{"formula": "amino-functionalized HfO2(001) (monoclinic phase, μ-NH2 coverage 3.8/nm², μ-OH coverage 3.8/nm²)", "case": "MoCl5 adsorbed, 1.06 nm² supercell", "xc": "r²SCAN+rVV10", "remark": "the adsorbed molecule has a nearly broken bond; the slab has a lower form", "Δμ_z of the cell on adsorption, with z along the outward normal and positive meaning positive end outward [e Å]": -0.86, "ZPE correction to the adsorption energy [eV]": 0.05, "harmonic entropy change of adsorption, ΔS_ads(250 °C, 1 bar) [J/(mol K)]": -205}